Simulation summary

1. Sr2RhTeO6 [C2/m]: r2SCAN principal component of the electric field gradient at the strontium site -6.80 ×10²¹ V/m², asymmetry parameter of the electric field gradient at Sr 0.39, magnitude of e²qQ/h at the Sr site 50.2 MHz, highest ν$_{NQR}$(Sr) 8.25 MHz, principal component of the electric field gradient at the rhodium site -27.8 ×10²¹ V/m², asymmetry parameter of the electric field gradient at Rh 0.07
2. Sn$_2$InPd$_8$ [C2/m, monoclinic]: r2SCAN principal component of the electric field gradient at the indium site -6.60 ×10²¹ V/m², asymmetry parameter of the electric field gradient at In 0.07, magnitude of e²qQ/h at the In site 123 MHz, highest ν$_{NQR}$(In) 20.5 MHz, principal component of the electric field gradient at the tin site 9.18 ×10²¹ V/m², asymmetry parameter of the electric field gradient at Sn 0.91
3. C$_{19}$H$_{19}$NO [Cc, monoclinic]: HSE06 theoretical smallest valence-to-conduction band separation at the same k-point 4.43 eV, theoretical band-gap energy (incl. SOC) 4.43 eV
4. GaTi$_4$SiC$_2$ [P$\bar{6}$m2, hexagonal]: r2SCAN CIELAB lightness 75, a* (CIELAB colour) 0.00, yellowness (b*) 3, chroma (C*$_{ab}$) 3
5. PtTa$_2$C [R$\bar{3}$m, rhombohedral]: r2SCAN CIELAB lightness 77, a* (CIELAB colour) 3, yellowness (b*) 5, chroma (C*$_{ab}$) 6
6. RuLa$_5$Ge$_2$ [Pbam, orthorhombic]: r2SCAN CIELAB lightness 76, a* (CIELAB colour) 1, yellowness (b*) 0.00, chroma (C*$_{ab}$) 1
7. CsTl2HCl4 [Fmm2]: r2SCAN+rVV10 E$_{hull}$ 83 meV atom⁻¹, cohesive energy (E$_{coh}$) 2.93 eV/atom, density 4.84 g/cm^3, ΔH$_f$ (incl. SOC) -1.250 eV/atom
8. Na4HoSc3Se8 [R-3m]: r2SCAN shifted to the HSE06 gap (remark: 4f levels left out) theoretical excess of the optical onset over the energy gap 0.71 eV, direct absorption edge (α = 10 μm⁻¹) 3.13 eV, direct absorption coefficient at 589 nm 0.00 per μm, maximum theoretical PV efficiency for a 0.5-micrometer-thick absorber (direct absorption only) 5.4 %